First-principles data

Calculations on orthorhombic TaTlB2O6 (Pmn21, #31) with hybrid DFT (HSE06) yield a computed band gap of 5.1 eV.
Calculations on monoclinic Zr2I3Br (P21/m, #11) with r²SCAN+rVV10 yield an energy of formation of -1.1 eV per atom.
Calculations on hexagonal CuNa2P (P63/mmc, #194) with DFT (r2SCAN) yield a bulk modulus of 42 GPa.
Calculations on tetragonal TiKO2 (I-42d, #122) with hybrid DFT (HSE06) yield a mean altermagnetic splitting in HSE06 of 0.000 eV.
Calculations on tetragonal Cd4CaO5 (I4/m, #87) with hybrid DFT (HSE06) yield a computed band gap of 1.6 eV.
Calculations on tetragonal AlCuLi2P2 (P-4m2, #115) with hybrid DFT (HSE06) yield a computed least direct gap of 1.65 eV.
Calculations on monoclinic AgAlSe2O8 (C2/m, #12) with DFT (r2SCAN) yield an energy of formation of -1.2 eV per atom.
With DFT-PBE, we obtain for tetragonal NaOH (I4/m, #87) a shear modulus of 5 GPa.